crystal & case & method & remark & energy of reaction per attached molecule starting from the unfunctionalised substrate and the gas (negative if downhill) [eV] \\
\hline
uncoated rutile-phase SnO$_{2}$(110) & ordered monolayer of the alcohol C8H18O (R-OH → RO* + H*, R = octyl, H* on a surface anion), 3.11 molecules/nm², 2 per cell & BEEF-vdW on rev-vdW-DF2 geometries & not checked against measurements; sensitive to the slab's thickness & -1.74 \\
uncoated rutile-phase TiO$_{2}$(110) & ordered monolayer of the carboxylic acid C13H23F3O2 (R-COOH → RCOO* + H*, R = 12,12,12-trifluorododecyl, H* on a surface anion), 3.92 molecules/nm², 3 per cell & optB88-vdW on rev-vdW-DF2 geometries & not checked against measurements; sensitive to the slab's thickness; not every molecule is bonded to the surface; protons moved, so the layer isn't quite the equation's product & -2.91 \\
bare tetragonal SrTiO3(001), TiO2-ended & ordered monolayer of the carboxylic acid C11H5F17O2 (R-COOH → RCOO* + H*, R = 1H,1H,2H,2H-perfluorodecyl, H* on a surface anion), 1.65 molecules/nm², 1 per cell & optB88-vdW on rev-vdW-DF2 geometries & not checked against measurements & -3.60 \\
uncoated rutile-phase GeO$_{2}$(110) & ordered monolayer of the carboxylic acid C11H5F17O2 (R-COOH → RCOO* + H*, R = 1H,1H,2H,2H-perfluorodecyl, H* on a surface anion), 3.74 molecules/nm², 2 per cell & optB88-vdW on rev-vdW-DF2 geometries & not checked against measurements; sensitive to the slab's thickness & -2.90 \\